First-principles data

amorphous boron-carbon-nitrogen (66 at.% B, 8 at.% C and 26 at.% N, density 3.087 g/cm³); r2SCAN+rVV10 (remark: a learned potential made the glass; the glass is under strong stress); average BEC of B 1.14 e; average BEC of C -1.91 e; average BEC of N -2.30 e
amorphous ZTO (Sn:Zn = 51:49); r2SCAN+rVV10 (remark: a learned potential made the glass); average BEC of O -2.07 e; average BEC of Sn 4.02 e; average BEC of Zn 2.19 e
amorphous (Ti0.5Zr0.36Si0.14)O2; r2SCAN+rVV10 (remark: a learned potential made the glass); average BEC of O -2.47 e; average BEC of Si 3.89 e; average BEC of Ti 4.94 e; average BEC of Zr 5.37 e
amorphous germanium-tellurium-sulfur (48 at.% Ge, 37 at.% Te and 15 at.% S); r2SCAN+rVV10 (remark: a learned potential made the glass); average BEC of Ge 2.31 e; average BEC of S -2.51 e; average BEC of Te -1.98 e
amorphous Al23.6Si18.5O29N29; r2SCAN+rVV10 (remark: a learned potential made the glass); average BEC of Al 2.78 e; average BEC of N -2.30 e; average BEC of O -1.97 e; average BEC of Si 3.13 e
amorphous Si24.1Al12.4O56.5N7; r2SCAN+rVV10 (remark: a learned potential made the glass); average BEC of Al 2.68 e; average BEC of N -1.99 e; average BEC of O -1.70 e; average BEC of Si 3.17 e
amorphous Ta80Y14Zr6 oxide; r2SCAN+rVV10 (remark: a learned potential made the glass); average BEC of O -2.41 e; average BEC of Ta 5.87 e; average BEC of Y 4.25 e; average BEC of Zr 5.37 e
amorphous Hf-Y-Al-O (cation ratio Hf:Y:Al = 55:36:9); r2SCAN+rVV10 (remark: a learned potential made the glass); average BEC of Al 2.83 e; average BEC of Hf 4.83 e; average BEC of O -2.42 e; average BEC of Y 3.86 e